formula & symmetry & case & theory & remark & change in relaxed work of separation per Pd atom (bulk-to-surface segregation energy, negative if embrittling) [eV] & relative shift of the relaxed separation work from the pure-crystal value [%] & relaxed work of separation W_sep (both surfaces combined) [J/m²] \\
\hline
TaN & P-6m2 & cleavage fracture on a (10-10) plane decorated with Pd_Ta substitutional defects, WC-type structure, 2.95 Pd per nm² or 1 per 4 primitive cells of the plane, neutral cell, cut between atomic planes 1.70 Å apart, with N outermost on one side and Ta on the other & PBEsol on rescaled r²SCAN geometries & not checked against measurements; may be of another magnetic state; the clean faces are a reconstruction, which may need heat to form & -0.48 & -5.4 & 3.97 \\